Calculated properties

Mg substituting for K in KH4F5 (space group C2/c) (1 in 4) was studied in DFT-HSE06, where its calculated largest energy gap near the Fermi level equals 9.299 eV and its calculated HOMO-LUMO energy gap ΔE$_{HL}$ equals 0.000 eV.
Within mBEEF, a neutral O interstitial in CdZn7S7Se (space group P3m1) (48-atom cell) is found to have a calculated largest energy gap near the Fermi level of 1.496 eV and a calculated HOMO-LUMO energy gap ΔE$_{HL}$ of 1.496 eV.
Si substituting for Ga (site 1 of 2) in GaAlN2 (space group Cm) (12.5% Si) was studied in DFT (LDA), where its calculated largest energy gap near the Fermi level equals 2.927 eV and its calculated HOMO-LUMO energy gap ΔE$_{HL}$ equals 0.000 eV.
Cs$_2$NaAuF$_6$ (space group I4/mmm) was studied in DFT-HSE06, where its calculated largest energy gap near the Fermi level equals 3.199 eV and its calculated HOMO-LUMO energy gap ΔE$_{HL}$ equals 3.078 eV.